Simulation summary

- Al,Si-codoped polar orthorhombic (Pca2_1) ZrO₂ with Al on 6.25% and Si on 3.12% of the cation sites and compensating vacancies on 1.56% of the O sites, stress-free, one quasi-random Zr29Al2SiO63 cell, single domain, axis 1 the long one and 3 along the polarization as counted from fluorite: HSE (remark: not checked against measurements; the polar phase is strongly distorted) elastic constant C11 264 GPa, elastic constant C22 390 GPa, elastic constant C33 397 GPa, elastic constant C23 138 GPa, elastic constant C13 80 GPa, elastic constant C12 109 GPa
- calcium- and hafnium-codoped wurtzite AlN, with 16.7% and 16.7% of cation sites occupied, respectively, (0001) film at 0% biaxial strain, one quasi-random Al32Ca8Hf8N48 cell, single domain: DFT-LDA (remark: not checked against measurements) elastic constant C11 271 GPa, elastic constant C12 138 GPa, elastic constant C13 123 GPa, elastic constant C33 212 GPa, elastic constant C44 81 GPa
- calcium- and hafnium-codoped wurtzite GaN, with 16.7% and 16.7% of cation sites occupied, respectively, (0001) film at +2% biaxial strain, one quasi-random Ga32Ca8Hf8N48 cell, single domain: DFT-LDA (remark: not checked against measurements) elastic constant C11 236 GPa, elastic constant C12 117 GPa, elastic constant C13 108 GPa, elastic constant C33 187 GPa, elastic constant C44 74 GPa
- polar orthorhombic (Pca21) Hf0.5Zr0.5O2 with Ga on 6.25% of the cation sites and compensating vacancies on 1.56% of the O sites, (001) film at +1% biaxial strain, one quasi-random Hf15Zr15Ga2O63 cell, single domain, axis 1 the long one and 3 along the polarization as counted from fluorite: GGA-PBEsol (remark: not checked against measurements) elastic constant C11 285 GPa, elastic constant C22 360 GPa, elastic constant C33 363 GPa, elastic constant C23 121 GPa, elastic constant C13 92 GPa, elastic constant C12 102 GPa
- barium-doped Hf₀.₅Zr₀.₅O₂ in the polar Pca2_1 phase, Ba on 3.12% of cation sites with compensating V_O on 1.56% of O sites, (111) film at -2% biaxial strain, one quasi-random Zr16Hf15BaO63 cell, single domain, axis 1 the long one and 3 along the polarization as counted from fluorite: r2SCAN+rVV10 (remark: not checked against measurements) elastic constant C11 417 GPa, elastic constant C22 374 GPa, elastic constant C33 361 GPa, elastic constant C23 122 GPa, elastic constant C13 129 GPa, elastic constant C12 166 GPa
- scandium-doped Hf₀.₅Zr₀.₅O₂ in the polar Pca2_1 phase, Sc on 6.25% of cation sites with compensating V_O on 1.56% of O sites, (111) film at -2% biaxial strain, one quasi-random Hf15Zr15Sc2O63 cell, single domain, axis 1 the long one and 3 along the polarization as counted from fluorite: GGA-PBEsol (remark: not checked against measurements) elastic constant C11 405 GPa, elastic constant C22 391 GPa, elastic constant C33 385 GPa, elastic constant C23 139 GPa, elastic constant C13 138 GPa, elastic constant C12 176 GPa
- wurtzite GaN with Mg on 16.7% of the cation sites and Hf on 16.7% of the cation sites, stress-free, one quasi-random Ga32Mg8Hf8N48 cell, single domain: r2SCAN+rVV10 (remark: not checked against measurements) elastic constant C11 288 GPa, elastic constant C12 133 GPa, elastic constant C13 113 GPa, elastic constant C33 253 GPa, elastic constant C44 79 GPa
- wurtzite-type ZnO containing In at 4.17% of cation sites and charge-balancing cation vacancies at 2.08% of cation sites, stress-free, one quasi-random Zn45In2O48 cell, single domain: HSE (remark: not checked against measurements) elastic constant C11 198 GPa, elastic constant C12 112 GPa, elastic constant C13 93 GPa, elastic constant C33 176 GPa, elastic constant C44 41 GPa
- hexagonal wurtzite AlN containing boron on 25% of cation sites, arranged as whole columns along [0001], stress-free, Al36B12N48 cell, single domain: GGA-PBEsol (remark: not checked against measurements) elastic constant C11 431 GPa, elastic constant C12 153 GPa, elastic constant C13 127 GPa, elastic constant C33 366 GPa, elastic constant C44 136 GPa
- antimony-doped wurtzite AlN (25% of cation sites), stress-free, one quasi-random Al36Sb12N48 cell, single domain: DFT-LDA (remark: not checked against measurements) elastic constant C11 254 GPa, elastic constant C12 115 GPa, elastic constant C13 107 GPa, elastic constant C33 293 GPa, elastic constant C44 82 GPa
- wurtzite-type ZnO containing Si at 2.08% of cation sites and charge-balancing cation vacancies at 2.08% of cation sites, stress-free, one quasi-random Zn46SiO48 cell, single domain: r2SCAN+rVV10 (remark: not checked against measurements) elastic constant C11 196 GPa, elastic constant C12 122 GPa, elastic constant C13 108 GPa, elastic constant C33 209 GPa, elastic constant C44 35 GPa
- wurtzite AlN with Y on 25% of the cation sites, with the dopants filling whole columns along c, stress-free, Al36Y12N48 cell, single domain: r²SCAN (remark: not checked against measurements) elastic constant C11 278 GPa, elastic constant C12 135 GPa, elastic constant C13 105 GPa, elastic constant C33 284 GPa, elastic constant C44 90 GPa
- wurtzite-type Zn₀.₆₇Mg₀.₃₃O containing In at 8.33% of cation sites and charge-balancing cation vacancies at 4.17% of cation sites, stress-free, one quasi-random Zn26Mg16In4O48 cell, single domain: DFT-LDA (remark: not checked against measurements) elastic constant C11 195 GPa, elastic constant C12 125 GPa, elastic constant C13 101 GPa, elastic constant C33 107 GPa, elastic constant C44 45 GPa
- indium-doped wurtzite AlN (16.7% of cation sites), (0001) film at +1% biaxial strain, one quasi-random Al40In8N48 cell, single domain: r2SCAN+rVV10 (remark: not checked against measurements) elastic constant C11 349 GPa, elastic constant C12 122 GPa, elastic constant C13 104 GPa, elastic constant C33 336 GPa, elastic constant C44 107 GPa
- neodymium-doped Hf₀.₅Zr₀.₅O₂ in the polar Pca2_1 phase, Nd on 12.5% of cation sites with compensating V_O on 3.12% of O sites, stress-free, one quasi-random Hf14Zr14Nd4O62 cell, single domain, axis 1 the long one and 3 along the polarization as counted from fluorite: r2SCAN+rVV10 (remark: not checked against measurements) elastic constant C11 317 GPa, elastic constant C22 361 GPa, elastic constant C33 363 GPa, elastic constant C23 130 GPa, elastic constant C13 114 GPa, elastic constant C12 141 GPa
- strontium- and titanium-codoped wurtzite GaN, with 12.5% and 12.5% of cation sites occupied, respectively, stress-free, one quasi-random Ga36Sr6Ti6N48 cell, single domain: DFT-LDA (remark: not checked against measurements) elastic constant C11 263 GPa, elastic constant C12 131 GPa, elastic constant C13 107 GPa, elastic constant C33 279 GPa, elastic constant C44 67 GPa
- lanthanum-doped wurtzite Al₀.₇₅Sc₀.₂₅N (8.33% of cation sites), (0001) film at 0% biaxial strain, one quasi-random Al32Sc12La4N48 cell, single domain: GGA-PBEsol (remark: not checked against measurements) elastic constant C11 255 GPa, elastic constant C12 138 GPa, elastic constant C13 117 GPa, elastic constant C33 211 GPa, elastic constant C44 77 GPa
- polar orthorhombic (Pca21) Hf0.75Zr0.25O2 with Sr on 6.25% of the cation sites and compensating vacancies on 3.12% of the O sites, stress-free, one quasi-random Hf23Zr7Sr2O62 cell, single domain, axis 1 the long one and 3 along the polarization as counted from fluorite: HSE (remark: not checked against measurements) elastic constant C11 337 GPa, elastic constant C22 363 GPa, elastic constant C33 369 GPa, elastic constant C23 118 GPa, elastic constant C13 102 GPa, elastic constant C12 129 GPa
- yttrium-doped wurtzite GaN (33.3% of cation sites), (0001) film at -3% biaxial strain, one quasi-random Ga32Y16N48 cell, single domain: r2SCAN+rVV10 (remark: not checked against measurements) elastic constant C11 234 GPa, elastic constant C12 130 GPa, elastic constant C13 127 GPa, elastic constant C33 267 GPa, elastic constant C44 39 GPa
- Y,Ti-codoped polar orthorhombic (Pca2_1) ZrO₂ with Y on 6.25% and Ti on 3.12% of the cation sites and compensating vacancies on 1.56% of the O sites, stress-free, one quasi-random Zr29Y2TiO63 cell, single domain, axis 1 the long one and 3 along the polarization as counted from fluorite: r2SCAN+rVV10 (remark: not checked against measurements) elastic constant C11 353 GPa, elastic constant C22 375 GPa, elastic constant C33 375 GPa, elastic constant C23 127 GPa, elastic constant C13 111 GPa, elastic constant C12 141 GPa
- indium-doped wurtzite GaN (33.3% of cation sites), stress-free, one quasi-random Ga32In16N48 cell, single domain: r²SCAN (remark: not checked against measurements) elastic constant C11 301 GPa, elastic constant C12 123 GPa, elastic constant C13 96 GPa, elastic constant C33 324 GPa, elastic constant C44 77 GPa
- cation-codoped polar orthorhombic ZrO₂ containing Mg (3.12% of cation sites) and W (3.12% of cation sites), stress-free, one quasi-random Zr30MgWO64 cell, single domain, axis 1 the long one and 3 along the polarization as counted from fluorite: r2SCAN+rVV10 (remark: not checked against measurements) elastic constant C11 347 GPa, elastic constant C22 375 GPa, elastic constant C33 366 GPa, elastic constant C23 120 GPa, elastic constant C13 98 GPa, elastic constant C12 133 GPa
- scandium-doped ZrO₂ in the polar Pca2_1 phase, Sc on 6.25% of cation sites with compensating V_O on 1.56% of O sites, (111) film at +3% biaxial strain, one quasi-random Zr30Sc2O63 cell, single domain, axis 1 the long one and 3 along the polarization as counted from fluorite: GGA-PBEsol (remark: not checked against measurements; the polar phase is strongly distorted) elastic constant C11 220 GPa, elastic constant C22 332 GPa, elastic constant C33 347 GPa, elastic constant C23 96 GPa, elastic constant C13 53 GPa, elastic constant C12 68 GPa
- Y,F-codoped polar orthorhombic HfO₂ (Pca2₁) with Y on 12.5% of cation sites and F on 6.25% of anion sites, stress-free, one quasi-random Hf28Y4O60F4 cell, single domain, axis 1 the long one and 3 along the polarization as counted from fluorite: r2SCAN+rVV10 (remark: not checked against measurements) elastic constant C11 391 GPa, elastic constant C22 388 GPa, elastic constant C33 383 GPa, elastic constant C23 133 GPa, elastic constant C13 122 GPa, elastic constant C12 154 GPa
- zinc-doped Hf₀.₅Zr₀.₅O₂ in the polar Pca2_1 phase, Zn on 3.12% of cation sites with compensating V_O on 1.56% of O sites, (001) film at +2% biaxial strain, one quasi-random Zr16Hf15ZnO63 cell, single domain, axis 1 the long one and 3 along the polarization as counted from fluorite: GGA-PBEsol (remark: not checked against measurements) elastic constant C11 248 GPa, elastic constant C22 345 GPa, elastic constant C33 339 GPa, elastic constant C23 108 GPa, elastic constant C13 77 GPa, elastic constant C12 77 GPa
- calcium- and tantalum-codoped wurtzite GaN, with 25% and 12.5% of cation sites occupied, respectively, stress-free, one quasi-random Ga30Ca12Ta6N48 cell, single domain: DFT-LDA (remark: not checked against measurements) elastic constant C11 206 GPa, elastic constant C12 98 GPa, elastic constant C13 85 GPa, elastic constant C33 160 GPa, elastic constant C44 44 GPa
- aluminum-doped wurtzite Ga₀.₇₅Sc₀.₂₅N (50% of cation sites), stress-free, one quasi-random Al24Sc12Ga12N48 cell, single domain: DFT-LDA (remark: not checked against measurements) elastic constant C11 319 GPa, elastic constant C12 153 GPa, elastic constant C13 131 GPa, elastic constant C33 247 GPa, elastic constant C44 92 GPa
- calcium-doped wurtzite ZnO (8.33% of cation sites), (0001) film at +3% biaxial strain, one quasi-random Zn44Ca4O48 cell, single domain: DFT-LDA (remark: not checked against measurements) elastic constant C11 201 GPa, elastic constant C12 120 GPa, elastic constant C13 107 GPa, elastic constant C33 149 GPa, elastic constant C44 44 GPa
- polar orthorhombic (Pca21) Hf0.5Zr0.5O2 with Gd on 3.12% of the cation sites, Ga on 3.12% of the cation sites and compensating vacancies on 1.56% of the O sites, stress-free, one quasi-random Hf15Zr15GdGaO63 cell, single domain, axis 1 the long one and 3 along the polarization as counted from fluorite: HSE (remark: not checked against measurements) elastic constant C11 331 GPa, elastic constant C22 402 GPa, elastic constant C33 399 GPa, elastic constant C23 132 GPa, elastic constant C13 99 GPa, elastic constant C12 134 GPa
- yttrium-doped wurtzite AlN (8.33% of cation sites), (0001) film at -3% biaxial strain, one quasi-random Al44Y4N48 cell, single domain: r²SCAN (remark: not checked against measurements) elastic constant C11 399 GPa, elastic constant C12 175 GPa, elastic constant C13 124 GPa, elastic constant C33 398 GPa, elastic constant C44 93 GPa
- polar Pca2₁ orthorhombic HfO₂, (001) film at 0% biaxial strain, single domain, axis 1 the long one and 3 along the polarization as counted from fluorite: DFT-LDA (remark: not checked against measurements) elastic constant C11 434 GPa, elastic constant C22 420 GPa, elastic constant C33 404 GPa, elastic constant C23 141 GPa, elastic constant C13 136 GPa, elastic constant C12 174 GPa
- lutetium-doped wurtzite AlN (4.17% of cation sites), stress-free, one quasi-random Al46Lu2N48 cell, single domain: r²SCAN (remark: not checked against measurements) elastic constant C11 386 GPa, elastic constant C12 137 GPa, elastic constant C13 110 GPa, elastic constant C33 357 GPa, elastic constant C44 117 GPa